Computed values

When Pca2₁ Hf₀.₅Zr₀.₅O₂ with 12.5% Sc on cation sites, compensated by vacancies on 3.12% of O sites ((001) film, -2% epitaxial strain, one Hf₁₄Zr₁₄Sc₄O₆₂ SQS supercell) is calculated with r2SCAN+rVV10 (remark: not checked against measurements; the polar phase is strongly distorted), the unit-cell parameter a is 5.111 Å, the b-axis lattice parameter is 4.943 Å and the cell length c is 5.143 Å.